Simulation summary

Task: estimate the LDA result for monoclinic thallium iron selenide TlFeSe2 (space group No. 12) (remark: not the ground state; doubtful).
Answer: DOS near E_F (about ±0.2 eV) 0.602 states/eV per atom

Q: What does PBEsol give for a neutral Pd-on-Ga antisite in Pd4GaAl3 (space group R3) (32-atom cell, from the pure elements)?
A: The defect formation enthalpy ΔH_f is 1.3 eV.

Q: What does HSE06 give for the (100) surface of SrZnSb2 (space group I4/mmm) (8.7 Å film) (remark: doubtful: it includes the strain energy of another functional's geometry)?
A: The E_surf is 0.5 J m⁻².

Task: estimate the HSE06 result for Cl substituting for S in CdHg2ZnS4 (space group I-42m) (1 in 16).
Answer: calculated largest spacing between adjacent energy levels near the Fermi level 1.283 eV and calculated gap between the highest occupied and lowest unoccupied levels 0.000 eV

Task: estimate the PBEsol result for a (10-10) slab of hexagonal intermetallic CrRu2 (space group No. 194) (3.6 Å film).
Answer: E_surf 3.2 J m⁻²

Task: estimate the r2SCAN result for trigonal hafnium tantalum niobium nitride HfTa2NbN4 (space group No. 156).
Answer: DOS near E_F (about ±0.4 eV) 0.229 states/eV per atom

Task: estimate the r2SCAN result for orthorhombic manganese nickel sulfide MnNiS4 (space group No. 74) (remark: not the ground state).
Answer: a 6.707 Å, lattice constant b 6.754 Å and c-axis lattice parameter 9.468 Å

Q: What does PET-OMAD-S (machine-learned potential) give for monoclinic indium gallium antimonide In2GaSb3 (space group No. 12)?
A: The VRH shear modulus G is 17.26 GPa, the isotropic Young's modulus in the Voigt–Reuss–Hill (VRH) scheme is 45.65 GPa, the Poisson's ratio (Hill) is 0.322, the polycrystalline longitudinal sound velocity is 3.044 km/s, the isotropic aggregate V_S is 1.558 km/s and the elastic-constant Debye temperature T_D is 175.7 K.

Task: estimate the HSE06 result for the (11-20) surface of RbScHgBr6 (space group P312) (10.6 Å film).
Answer: electron affinity (EA) 4.4 eV

Q: What does r2SCAN+D3(BJ)-ATM give for a (100) slab of orthorhombic intermetallic Sc2Ru3In (space group No. 65) (6.6 Å film)?
A: The calculated band gap is 0.0 eV.

Task: estimate the r2SCAN result for a (100) slab of tetragonal intermetallic Pd4Au4Ag (space group No. 139) (16.9 Å film).
Answer: E_surf 1.5 J m⁻²

Q: What does optPBE-vdW give for Sc on the Zr site (Sc(Zr)) (6-fold site) in monoclinic zirconium iron antimonide Zr10FeSb5 (space group No. 5) (1 in 20) (remark: doubtful: it includes the strain energy of another functional's geometry)?
A: The substitutional energy is -0.1 eV.

Q: What does PBEsol+DMFT give for Fe3PtN (space group R-3m)?
A: The largest lasting magnetic moment of any d shell in the paramagnetic regime is 2.050 μB and the highest instantaneous on-site magnetic moment of the d electrons is 2.518 μB.

Task: estimate the SCAN+rVV10 result for monoclinic intermetallic Au5Ag5Al2 (space group No. 12).
Answer: DOS near E_F (about ±0.4 eV) 0.275 states/eV per atom

Q: What does r2SCAN give for the (010) surface of Hg2SeTe (space group Pmn21) (9.0 Å film)?
A: The E_surf is 0.1 J m⁻².

Task: estimate the r2SCAN result for the (010) surface of In2PSb (space group Cm) (8.8 Å film).
Answer: calculated direct gap E_g,dir 1.339 eV

Q: What does HSE06 give for the (100) surface of Pb4CdS5 (space group Immm) (4.1 Å film) (remark: doubtful: it includes the strain energy of another functional's geometry)?
A: The E_surf is 0.2 J m⁻².

Task: estimate the PBEsol+SOC result for P on the Se site (P(Se)) in rhombohedral lanthanum selenide La2Se3 (space group No. 167) (16.7% P).
Answer: total spin moment m_s of the cell 0.995 μB, maximum spin magnetic moment on a single atom 0.287 μB and magnitude of the largest atomic orbital magnetic moment 0.002 μB

Task: estimate the PBEsol result for tetragonal intermetallic Sr3Ir4Ga4 (space group No. 121).
Answer: DOS near E_F (about ±0.4 eV) 0.561 states/eV per atom

Q: What does PBEsol give for a (110) slab of tetragonal intermetallic Sc5AuAl4 (space group No. 123) (9.5 Å film)?
A: The work function Φ is 3.6 eV.

Q: What does LDA give for In on the Ge site (In(Ge)) (site 4 of 7) in triclinic SnGe7SeTe7 (space group No. 1) (1 in 14)?
A: The calculated gap between the highest occupied and lowest unoccupied levels is 0.000 eV.

Q: What does r2SCAN+D3(BJ) give for a (100) slab of orthorhombic intermetallic MoRh2 (space group No. 62) (7.1 Å film)?
A: The work function Φ is 4.7 eV.

Task: estimate the MACE-MPA-0 (machine-learned potential) result for the (100) surface of HgZn4STe4 (space group Imm2) (6.4 Å film).
Answer: E_surf 0.2 J m⁻²

Q: What does HISS give for a neutral Al-on-Mo antisite (Al(Mo)) in trigonal intermetallic Mo2Al (space group No. 164) (27-atom cell)?
A: The DOS near E_F (about ±0.4 eV) is 0.345 states/eV per atom.